Computed values

[OFR2] PbSnMg2S2Se2 (#8): calculated min. direct gap = 1.516 eV
[HSE06] SnTiLu (#129): ΔH_f = -0.56 eV per atom
[r²SCAN+D3(BJ)-ATM] TiCsO6Cl (#149): average volume per atom = 15.3 Å³ per atom
[MACE-MPA-0+D3(BJ) (machine-learned potential)] AlInCu2OSe3 (#1): lowest q = 0 optical phonon frequency ν_opt (minus sign if imaginary) = 41.70 1/cm